Computed values

[HSE06 hybrid DFT] monoclinic CaMgAl in C2/m, monoclinic, neutral Al-site vacancy (VAl), 36-atom host supercell, chemical potentials taken from the elemental phases (remark: doubtful: it includes the strain energy of another functional's geometry): formation energy E_f = 1.11 eV
[HSE06 hybrid DFT] tetragonal Tl2PtCl5Br in I4mm, tetragonal, (100) surface, d_slab = 10.4 Å: computed direct band gap = 2.847 eV
[GGA-PBEsol] orthorhombic SrMg2O3 in Immm, orthorhombic, (010) surface, d_slab = 4.1 Å: E_vac − E_VBM = 4.97 eV
[GGA-PBEsol] cubic Hf3VN4 in Pm-3m, cubic (remark: not the ground state): E_form = -1.66 eV/atom
[GGA-PBEsol] orthorhombic Mg3Pd3Ga2 in Cmcm, orthorhombic, (110) surface, d_slab = 7.7 Å: computed VBM–CBM gap = 0.00 eV
[HISS] tetragonal AuAg2In in I-4m2, tetragonal, (100) surface, d_slab = 4.2 Å: work function = 4.30 eV
[r2SCAN meta-GGA] Hf2Cr3Si in P63/mmc, Y substituting for Hf, 25% Y: a = 4.992 angstrom, cell length c = 8.374 angstrom, ⟨d⟩ from the doped site to its 16 NNs = 3.002 angstrom, change in cell volume per atom = 3.103 %
[r2SCAN+SOC] Hf2Se, (0001)-oriented film, roughly 12 Å in thickness, outermost Hf sites occupied by Sn: computed VBM–CBM gap = 0.00 eV
[HSE06 hybrid DFT] orthorhombic Th2Al2C3 in Pnnm, orthorhombic, (010) surface, d_slab = 17.3 Å: work function = 3.03 eV
[r2SCAN+rVV10] orthorhombic Ta2O5 in Pmmn, orthorhombic, Al replacing Ta (AlTa), 6.25% Al doping (remark: doubtful: the moment doesn't fit the electron count, so bands are partly filled on this k-mesh): net μ_spin per cell = 1.262 μ_B, largest on-site spin moment = 0.888 μ_B
[r2SCAN meta-GGA] orthorhombic In3GaP3Sb in Amm2, orthorhombic, (010) surface, d_slab = 12.5 Å: E_vac − E_VBM = 4.66 eV
[vdW-DF] orthorhombic Ca2AgCu3Sn4 in C222, orthorhombic, Zr replacing Ca (ZrCa), 1 out of 6 (remark: doubtful: it includes the strain energy of another functional's geometry): energy of substitution = 1.79 eV
[PBEsol+D3(BJ)] Mg2GeSiO6 in P21/c: conduction-band effective mass = 0.46 m₀
[r2SCAN meta-GGA] monoclinic Ta2WO6 in C2/m, monoclinic: DOS within ~0.4 eV of EF = 0.474 states/eV per atom
[GGA-PBEsol] Nb2CrFe2Ru in C2/m: E_form = -0.15 eV/atom
[BLYP] monoclinic Pt2Ni5Ga2 in C2/m, monoclinic (remark: doubtful: it includes the strain energy of another functional's geometry): E_form = -0.16 eV/atom
[GGA-PBEsol] monoclinic Hf5ZrCO2 in Cm, monoclinic: E_form = -1.43 eV/atom
[GGA-PBEsol] Chevrel-phase KMo6S8, neutral H at an interstitial site (H_i), 30-atom host supercell, chemical potentials taken from the elemental phases: formation energy E_f = -0.16 eV
[CAM-B3LYP] cubic NaRa2O6At in Fm-3m, cubic, neutral O-site vacancy (VO), 30-atom simulation cell (remark: doubtful): computed width of the largest electronic gap close to EF = 3.914 eV
[r2SCAN meta-GGA] tetragonal Zr2Ag3 in P4/nmm, tetragonal, (100) surface, d_slab = 5.2 Å: γ_surf = 1.65 J m-2
[DFT-LDA] Tl2ZrBr6, (001) film, about 12 Å thick (on the ordered crystal's own axes): E_vac − E_VBM = 6.49 eV
[r2SCAN meta-GGA] trigonal RaAs2O6 in P-31m, trigonal, (10-11) surface, d_slab = 10.4 Å: electron affinity = 3.28 eV
[DD-r2SCANH] orthorhombic SbTaO4 in Pnna, orthorhombic, W replacing Ta (WTa), 1 out of 8: computed width of the largest electronic gap close to EF = 2.060 eV, computed gap between the highest occupied and lowest unoccupied levels = 1.752 eV, net μ_spin per cell = 1 μ_B, largest on-site spin moment = 0.476 μ_B [lab value: undoped SbTaO4 (phase not stated): band gap = 3.7 eV (powder)]
[HISS] LiPVO4F in P-1, Sn substituting for P, 1 in 4: computed gap between the highest occupied and lowest unoccupied levels = 3.756 eV, net μ_spin per cell = 7 μ_B, largest on-site spin moment = 1.642 μ_B